Simulation summary

Crystal & Space group & System & Method & Remark & Conduction-band effective mass [m_e] \\
\hline
elemental selenium & P3$_{1}$21 & - & r²SCAN+D3(BJ)-ATM & doubtful: it relaxed to a cell whose proportions differ from the given one's by over 8% & 0.23 \\
NaHZnSiO$_{4}$ & P2$_{1}$2$_{1}$2$_{1}$ & +2.25% biaxial strain in the (100) plane & PBE+D3(BJ) & - & 0.44 \\
TaNbO5 & P2/m & -1.2% biaxial strain in the (001) plane & PBEsol & doubtful & 0.72 \\
ZrHfSr$_{2}$O$_{6}$ & P2$_{1}$/c & +2.4% biaxial strain in the (001) plane, other dimensions held & r2SCAN & - & 0.66 \\
Ga$_{2}$BN$_{3}$ & R3 & - & AM05 & - & 0.32 \\
cubic zirconium oxide & - & - & r2SCAN & - & 0.83 \\
NbTaLi$_{2}$O$_{6}$ & R$\bar{3}$ & - & PBEsol & - & 0.61 \\
Zr$_{2}$LaCsO$_{6}$ & Amm2 & -2% uniaxial strain along [010] & r2SCAN & - & 0.68 \\
W2Mo2Te5SSe2 & Cm & -1.2% biaxial strain in the (100) plane & r²SCAN+rVV10 & doubtful & 0.50 \\
Bi$_{2}$Te$_{2}$S & - & two-dimensional (2D) nanosheet, +2% biaxial strain in its plane & PBE+D4 & - & 0.09 \\
matlockite-type CaFI & - & - & r²SCAN+D3(BJ) & doubtful & 0.62 \\
Al$_{2}$Ga$_{3}$B$_{3}$N$_{8}$ & Pmm2 & - & PBE+D3(BJ) & - & 0.39 \\
SnTiBa$_{2}$O$_{6}$ & Fm$\bar{3}$m & - & PBE & - & 0.47 \\
MgHfO3 & C2/m & - & revPBE & - & 0.43 \\
SnPbCs$_{2}$Br$_{6}$ & Fm$\bar{3}$m & - & revTPSS & - & 0.18 \\
arsenous iodide & R$\bar{3}$ & at 1.5 GPa & r2SCAN & - & 0.46 \\
Y$_{2}$GaBN$_{4}$ & Pm & - & PBE & - & 1.01 \\
In3GaSe3S & - & sheet, +1.5% biaxial strain in its plane & r2SCAN & - & 0.20 \\
Al$_{3}$Ga$_{2}$P$_{2}$As$_{3}$ & R3m & +1% uniaxial strain along [1-100] & LDA & - & 0.12 \\
GeSiO$_{4}$ & C2 & at 6 GPa & PBE & - & 0.53 \\
Al$_{2}$GaP$_{2}$As & Imm2 & - & r2SCAN & doubtful & 0.34 \\
CaNb2O6 & P42/mnm & -3.6% biaxial strain in the (001) plane & r2SCAN & - & 1.36 \\
Ga$_{6}$PN$_{5}$ & P31m & - & PBEsol & - & 0.15 \\
MoWS$_{2}$Se$_{2}$ & P3m1 & +1.5% biaxial strain in the (0001) plane & GFN1-xTB (tight binding) & - & 0.88 \\